First-principles data

Calculations on wurtzite Al0.67Sc0.33N with Ca on 8.33% of the cation sites and Hf on 8.33% of the cation sites (stress-free, one quasi-random Al24Sc16Hf4Ca4N48 cell, uniform polarization reversal through the layered hexagonal structure) with r²SCAN+rVV10 (remark: this method missed its lab check; real films switch at far lower fields) yield a homogeneous-switching coercive field from the path's steepest slope, forward of 8.1 MV/cm and an intrinsic coercive field from max. dE/dP along the path, backward switching of 6.7 MV/cm.
With r²SCAN+rVV10, we obtain for wurtzite AlN co-doped with Be (4.17% of cation sites) and Si (4.17% of cation sites) (stress-free, one quasi-random Al44Be2Si2N48 cell, uniform polarization reversal through the layered hexagonal structure) (remark: this method missed its lab check; real films switch at far lower fields) a homogeneous-switching coercive field from the path's steepest slope, forward of 32.2 MV/cm and an intrinsic coercive field from max. dE/dP along the path, backward switching of 32.3 MV/cm.
With PBEsol, we obtain for Pca2₁ Hf0.5Zr0.5O2 with 3.12% Be on cation sites, compensated by vacancies on 1.56% of O sites ((111) film at 0% biaxial strain, one quasi-random Zr16Hf15BeO63 cell, uniform polarization reversal with the polar and spacer layers swapping roles) (remark: the same calculation in r2SCAN+rVV10 missed its lab check; real films switch at far lower fields) a homogeneous-switching coercive field from the path's steepest slope, forward of 11.2 MV/cm and an intrinsic coercive field from max. dE/dP along the path, backward switching of 10.6 MV/cm.
Calculations on ZrO2 (Pca2₁) doped with Ce at 12.5% of the cation sublattice ((001) film at +2% biaxial strain, one quasi-random Zr28Ce4O64 cell, uniform polarization reversal with oxygen crossing the cation planes, through Pbcm) with r2SCAN (remark: the same calculation in r2SCAN+rVV10 missed its lab check; real films switch at far lower fields) yield a homogeneous-switching coercive field from the path's steepest slope, forward of 13.7 MV/cm and an intrinsic coercive field from max. dE/dP along the path, backward switching of 13.7 MV/cm.